- CuFrO [Cmcm, #63], (100)-oriented surface, t_film = 6.1 Å: PBEsol calculated E_gap 0.63 eV
- CrWB2 [I41md, #109], (110)-oriented surface, t_film = 6.4 Å: r2SCAN density of states within about 0.4 eV of the Fermi energy 0.521 states/eV per atom
- AgCu [Pmma, #51]: PBEsol+D3 density of states within about 0.4 eV of the Fermi energy 0.326 states/eV per atom
- Mo3NbSe4Te4 [P3m1, #156]: rVV10 second-order elastic constant C33 54.32 GPa, second-order elastic constant C44 12.69 GPa, isotropic Poisson ratio (VRH) 0.256
- NbWMo2Co12 [Imm2]: r2SCAN density of states within about 0.4 eV of the Fermi energy 0.644 states/eV per atom, spin polarization P close to the Fermi level -4.20 %, maximum local spin moment 0.748 μ_B
- V2CSi [P63/mmc, #194], neutral C-on-Si antisite defect (C_Si), vs. pure elements, 32 atoms/cell: optB86b-vdW (remark: doubtful: it includes the strain energy of another functional's geometry) energy of formation 2.51 eV
- CuSiO3 [Pmma, #51], Mg atom occupying a Si lattice site (Mg_Si), substitution level 1/8: r2SCAN+rVV10 (remark: not the ground state) M_tot per cell 6 μ_B, maximum local spin moment 0.702 μ_B
- MgNi2As [Cmcm], (010) surface, 9.6 Å film: mTASK workfunction 3.29 eV
- CeIrGa3 [Fmm2]: rMS-RPBEl density of states within about 0.4 eV of the Fermi energy 1.478 states/eV per atom
- MoZrBa2O6 [I4/mmm, #139], neutral vacant O site (Va_O), calculated in a cell of 30 atoms: r2SCAN density of states within about 0.4 eV of the Fermi energy 0.230 states/eV per atom, spin polarization P close to the Fermi level 91.65 %, maximum local spin moment 1.470 μ_B
- WTiCN [P3, #143], vanadium atom occupying a Ti lattice site (site 3 of 3), substitution level 1/9: r2SCAN unit cell dimension a 5.128 Å, unit-cell edge length c 5.657 Å, avg. dopant–NN distance (6 neighbors) 2.093 Å, ΔV/V (per-atom volumes) -0.691 %
- AlV2C MAX phase, O atom occupying a C lattice site (O_C), substitution level 1/8: LAK (remark: doubtful: it includes the strain energy of another functional's geometry) energy of substitution -1.92 eV
- Zn2NiCo [Fm-3m, #225]: r2SCAN unit cell dimension a 5.688 Å
- TlLiCs2Cl6 [Fm-3m, #225], neutral vacant Cl site (Va_Cl), vs. pure elements, 30 atoms/cell: rMS-RPBEl (remark: doubtful: it includes the strain energy of another functional's geometry) energy of formation 1.11 eV
- Li4Rb4SeSTe2 [I4mm, #107]: vdW-DF-cx mean atomic volume 28.3 Å³ per atom
- Al3Ga2PAs4 [R3m, #160], neutral As-on-P antisite defect (As_P), calculated in a cell of 70 atoms: PBEsol calculated largest eigenvalue gap in the neighborhood of the Fermi level 1.125 eV, calculated energy gap between occupied and unoccupied states 1.125 eV
- Ti3MoRh2 [P4/mmm], (110) surface, 8.8 Å film: HSE06 calculated E_gap 0.00 eV
- LaCaPTe [R3m, #160]: PBEsol calculated largest eigenvalue gap in the neighborhood of the Fermi level 0.692 eV, calculated energy gap between occupied and unoccupied states 0.692 eV
- Sr2In2Al [C2/m]: PBEsol enthalpy of formation -0.41 eV/atom
- CuNi5Ge2 [Pbam, #55], neutral Ni-on-Cu antisite defect (Ni_Cu), vs. pure elements, 32 atoms/cell: PET-OMat-S (machine-learned potential) energy of formation -0.36 eV
- Cd4SSe3 [C2/m, #12], (010)-oriented surface, t_film = 5.9 Å: HSE06 density of states within about 0.2 eV of the Fermi energy 0.194 states/eV per atom
- α-B [R-3m], S substituting for B (7-fold site), 8.33% S: r2SCAN+rVV10 calculated largest eigenvalue gap in the neighborhood of the Fermi level 0.335 eV, calculated energy gap between occupied and unoccupied states 0.000 eV [experiment: undoped B (phase not stated): band gap 1.55 eV (298 K)]
- ZrRhZnIn [F-43m], (110) surface, 4.6 Å film: r2SCAN+SOC (remark: doubtful: it includes the strain energy of another functional's geometry) surface energy 1.40 J/m²
- InCu8Mg3 [Cm, #8], Mn atom occupying a Cu lattice site (Mn_Cu) (site 1 of 4), substitution level 1/24: HSE06 (remark: doubtful) M_tot per cell 3.513 μ_B